* gas-phase reaction NbCl5 + NH3 → NbCl4(NH2) + HCl: ωB97M-V//PBE0-D3(BJ) (remark: not checked against measurements; the barrier from the reactants' complex may be much higher) single-step enthalpy of the transition state relative to separated reactants at 298 K 29.1 kJ/mol, one-step Gibbs activation energy at 298 K and 1 bar with respect to the free reactants 72 kJ/mol, one-step Gibbs activation energy at 500 K and 1 bar with respect to the free reactants 102 kJ/mol, one-step Gibbs activation energy at 700 K and 1 bar with respect to the free reactants 131 kJ/mol
* alpha-quartz GeO2 [P3121], F on O's site next to a vacancy of Ge, in its lowest form at each charge: r2SCAN meta-GGA (remark: the supercell may bias an open shell's anisotropy; not checked against measurements) lowest eigenvalue of the elastic dipole tensor in charge state 0 (positive for lattice expansion) -10.1 eV, middle principal value of the elastic dipole tensor Pij at q = 0 (positive = expands the crystal) -2.2 eV, highest principal component of the elastic dipole tensor, P_max (charge state 0, positive for expansion of the host) 4.3 eV
* amorphous In-Ga-Zn oxide (In:Ga:Zn = 2:1:3), Zn atom (bonded to 5 O at 1.97 to 2.48 Å), defect-free, quenched sample 2: LAK on r2SCAN geometries (remark: such values missed their lab check; a learned potential made the glass) C_Q (e²qQ/h) of ⁶⁷Zn 16.6 MHz
* O at an interstitial site in amorphous In-Zn oxide (In:Zn = 5:1 at. ratio), at a site where it rests at charge 0 as a peroxide ion, with O bonded to Zn at 1.98 Å, Zn at 2.05 Å, In at 2.22 Å, and O bonded to Zn at 2.01 Å, In at 2.42 Å, In at 2.44 Å: HSE06 hybrid DFT (remark: a learned potential made the glass; not checked against measurements, and a related check on crystals missed; a single hole may be bound too weakly; one site in one model; includes a lasting rearrangement of the glass) double acceptor level (-1/-2) below Ec 0.93 eV, double acceptor level (-1/-2) above Ev 0.98 eV
* O⁻ production by DEA to gas-phase Hf(O)H2 with HfH2 as the neutral fragment: B2GP-PLYP-D3(BJ)//ωB97X-D3(BJ) (remark: not checked against measurements) thermochemical threshold at 0 K 6.68 eV
* gaseous BMe2(NSi2H6), name: (disilylamino)dimethylborane: ωB97M-V//ωB97X-D3(BJ) nitrogen 2p content of the orbital vacated by vertical electron removal 57 %, hydrogen 1s content of the orbital vacated by vertical electron removal 28 %, boron 2p content of the orbital vacated by vertical electron removal 6 %, carbon 2p content of the orbital vacated by vertical electron removal 5 %, RMS radius of the orbital vacated by vertical ionization 1.9 Å
* the gas-phase abstraction HfF4 + SiH3 → HfF3 + SiH3F: ωB97M-V//ωB97X-D3(BJ) (remark: this method missed its lab check on transition metals' reaction enthalpies; strong spin-orbit coupling is left out) enthalpy change of the reaction at 298 K 29.8 kJ/mol, free enthalpy of reaction ΔrG at 100 °C and 1 bar 25.2 kJ/mol, free enthalpy of reaction ΔrG at 200 °C and 1 bar 24.6 kJ/mol, free enthalpy of reaction ΔrG at 300 °C and 1 bar 24.3 kJ/mol, free enthalpy of reaction ΔrG at 400 °C and 1 bar 24.1 kJ/mol
* ionizing collision of an electron with a free ZrHF2 molecule producing ZrHF + F⁺ + 2e: PBE0-D3(BJ)//ωB97X-D3(BJ) (remark: not checked against measurements) thermochemical threshold at 0 K 24.19 eV
* BN [F-43m], point defect Si_N, defect charge +2, spin moment 3 μB, concentration 1·10²⁰ cm⁻³, RTA solution at T = 300 K, neglecting scattering by free electrons and holes: PBEsol (partly with r2SCAN force constants) + T-matrix and Boltzmann transport (remark: the same calculation in r2SCAN missed its lab check on dopants that give free carriers; the defect's scattering is probably a little low; leaves out scattering by the defect's spin or reorientation; from a small supercell, whose images affect the defect strongly) frequency at which the cumulative κL reaches 50% of its total 6.4 THz, phonon mean free path Λ corresponding to a normalized cumulative thermal conductivity of 50% 460 nm
* polar orthorhombic (Pca21) ZrO2 with Sn on 3.12% of the cation sites, unstressed, one Zr31SnO64 SQS, uniform polarization inversion, SA-type oxygen displacement across the cation planes, Pbcm structure on the path: DFT (PBEsol) (remark: not checked against measurements) ferroelectric switching barrier 134.9 meV per formula unit, total energy change on polarization reversal with the dopant configuration frozen 0.1 meV per formula unit, ½ΔP on switching, c-axis component 67.2 μC/cm²
* PbTaS2 [P6_3/mmc], r2SCAN-relaxed structure: r2SCAN + SOC + Boltzmann transport with a constant mean free path (remark: the same calculation in r2SCAN missed its lab check; may not be converged; so anisotropic that a polycrystal's value can lie far from the mean) weak-field ordinary Hall coefficient at 295 K with the magnetic field along the a axis 6.68 ×10⁻¹⁰ m³/C, low-field ordinary Hall coeff. (295 K, B ∥ c, n-type negative) 3.46 ×10⁻¹⁰ m³/C, orientation-averaged normal Hall coefficient at 295 K (low field, negative for n-type conduction) 5.61 ×10⁻¹⁰ m³/C
* CaMgSi2O6 (amorphous), reaction Si-O + H2O → Si-OH + H-O of one molecule with one Si-O bond, at a 1.59 Å scissile bond chosen as representative, where the attacked silicon has 4 O ligands and the leaving oxygen binds 1 Si and 2 Ca at 129° and 130° to the bond: PBE0-D3(BJ) on r2SCAN+rVV10 geometries (remark: barely checked against measurements; a learned potential made the glass; other bonds change too; probably about 0.2 eV too low, to judge by coupled cluster on molecules; the search is unsure in glasses with a metal; the highest of 2 saddles; includes the molecule's move from another atom, where it may react more easily; the attacked bond doesn't fully break; a higher saddle may lie on the way) barrier height from the molecule's lowest-energy configuration adjacent to the bond 1.88 eV
* VCoB3 [Cmcm], geometry optimized at the r²SCAN level, axis convention c < a < b: HSE06 hybrid DFT mean Fermi velocity vF 4.61 ×10⁵ m/s
* thermal ALD of RhAl on Al/Rh-terminated RhAl(110) from RhCp(CO)2, then Al(CH3)2Cl, then H2, doses: 10 Pa for 2 s then 100 Pa for 10 s then 100 Pa for 10 s, with 5 s purges: a mean-field microkinetic model on optB88-vdW//rev-vdW-DF2 (worse than guessing on published processes) (remark: this model missed its lab check; the model has no sink for the precursor's carbon, so any that stays limits growth; self-limited growth, with solid C favoured) net Al GPC at 400 °C 6.8 atoms/nm², net Rh GPC at 400 °C 6.4 atoms/nm²
* reaction Ni(Me-amd)* → Ni(CH3NC(CH3)NCH2)* + H* on Ni(111), Me-amd: N,N'-dimethylacetamidinate: rev-vdW-DF2 (remark: this method puts whole depositions too far uphill) reaction energy with each species adsorbed separately -0.17 eV
* the gas-phase dissociative ionization e⁻ + SiHCl3 → SiHCl2 + Cl⁺ + 2 e⁻: CCSD(T)//ωB97X-D3(BJ) (remark: not checked against measurements) thermochemical threshold at 0 K 17.63 eV